At the HSE06-D3(BJ)//r²SCAN+rVV10 level, a full inhibitor layer of aniline (bound by aniline + Cl* → C6H6N* + HCl) on SiO₂(101) (α-cristobalite, 4.9 surface Cl/nm²) (4.9 molecules per nm² in a 1.63 nm² surface cell) (remark: r2SCAN+rVV10 missed its lab check on layers' densities and losses; this layer may not form) shows a mean reaction energy per molecule of -0.09 eV and a reaction energy of putting back the most weakly held molecule of -0.16 eV.
According to optB88-vdW//r²SCAN+rVV10, a full inhibitor layer of benzoic acid (bound by PhCOOH → C7H5O2* + ½ H2) on bare Ru(0001) (1.57 nm² cell, 1.9 molecules per nm²) (remark: r2SCAN+rVV10 missed its lab check on layers' densities and losses) has a mean reaction energy per molecule of -2.86 eV and a reaction energy of putting back the most weakly held molecule of -2.91 eV.